| formula | space group | method | cell volume per atom [Å3/atom] |
|---|---|---|---|
| NpOF4 | I4/m | r2SCAN+rVV10 | 14 |
| GdRu2B2 | Fddd | r2SCAN | 14 |